Calculated properties

Q: What does GW (G₀W₀@PBE) give for NaLi3H4 (space group Pm-3m)?
A: The theoretical band gap is 5.4 eV.

Q: What does HSE03 give for TiSiN2O (space group Cc, no. 9)?
A: The theoretical band gap is 3.5 eV.

Q: What does PBE+D3(BJ) give for a sheet of Ge5SiP6 (space group Cm) (2 layers)?
A: The theoretical band gap is 0.8 eV.

Task: estimate the r²SCAN result for the (010) surface plane of GaAl2P3 (space group Imm2, no. 44) (d_slab = 11.7 Å).
Answer: theoretical band gap 1.6 eV

Task: estimate the GGA-PBEsol result for the (11-20) surface of In2GaAs3 (space group P3m1) (4.2 Å film).
Answer: theoretical band gap 1.5 eV

Q: What does SCAN give for the (001) surface of anatase-type ZrO2 (space group I41/amd) (13.3 Å film)?
A: The theoretical band gap is 3.6 eV.
Experiment gives ZrO2 (phase not stated) a band gap of 5.8 eV (gate oxide).

Q: What does GW (G₀W₀@PBE) give for ordered ZnSe0.5S0.5 (space group P-4m2, no. 115)?
A: The theoretical band gap is 2.6 eV.

Task: estimate the GGA-PBEsol result for the (11-20) surface of YAlO3 (space group R-3c) (10.6 Å film).
Answer: theoretical band gap 4.0 eV

Task: estimate the optB88-vdW result for the (100) surface plane of TiCrO4 (space group Cmmm, no. 65) (d_slab = 12.7 Å).
Answer: theoretical band gap 0.0 eV

Task: estimate the rVV10 result for a two-dimensional structure of ordered GaSe0.75S0.25 (space group Cm, no. 8) (4L).
Answer: theoretical band gap 0.8 eV

Task: estimate the GGA-PBEsol result for the (11-20) surface plane of InAlPSb (space group P3m1, no. 156) (d_slab = 4.2 Å).
Answer: theoretical band gap 1.7 eV

Q: What does HSEsol give for GeSb2Se2Te2 (space group R3m, no. 160)?
A: The theoretical band gap is 0.5 eV.

Q: What does r²SCAN give for wurtzite AlP (space group P6_3mc, no. 186)?
A: The theoretical band gap is 2.3 eV.
In the lab, AlP (F-43m) shows a band gap of 2.45 eV (300 K).

Task: estimate the LDA result for the (001) surface of Ti2MoSi6 (space group C222) (12.9 Å film).
Answer: theoretical band gap 0.0 eV

Task: estimate the HSE result for the (10-10) surface plane of InN (d_slab = 9.1 Å).
Answer: theoretical band gap 1.0 eV
Experiment gives bulk InN (P63mc) a band gap of 0.67 eV.

Q: What does HSE give for MgZnO2 (space group P3m1)?
A: The theoretical band gap is 3.5 eV.
In the lab, Mg0.5Zn0.5O (alloy) shows a band gap of 4.5 eV (film).

Q: What does GGA-PBE give for the (11-20) surface of GaAlN2 (space group P3m1) (4.8 Å film)?
A: The theoretical band gap is 1.5 eV.

Q: What does PW91+U give for the (110) surface plane of chalcopyrite CuAlS2 (d_slab = 3.8 Å)?
A: The theoretical band gap is 3.1 eV.
In experiments on bulk CuAlS2 (chalcopyrite, I-42d), the band gap is 3.5 eV (298 K).

Task: estimate the HSE06@PBE result for the (101) surface plane of tetragonal TlInSe2 (space group I4/mcm, no. 140) (d_slab = 10.4 Å).
Answer: theoretical band gap 1.8 eV
Experimentally, bulk TlInSe2 (I4/mcm) has a band gap of 1.21 eV (single crystal, indirect).

Task: estimate the GGA-PBEsol result for the (10-10) surface plane of PbSn2SSe2 (space group P-3m1, no. 164) (d_slab = 14.5 Å).
Answer: theoretical band gap 0.2 eV

Q: What does r²SCAN give for LaGdY10 (space group Cm)?
A: The theoretical band gap is 0.0 eV.

Task: estimate the r²SCAN result for the (100) surface of Hf3NbN4 (space group C2/m) (15.5 Å film).
Answer: theoretical band gap 0.0 eV

Q: What does HSE06@PBE give for AlSb?
A: The theoretical band gap is 1.7 eV.
Experiment gives it a band gap of 1.62 eV (300 K).

Q: What does r²SCAN give for Y2Re2AlSb (space group Amm2, no. 38)?
A: The theoretical band gap is 0.0 eV.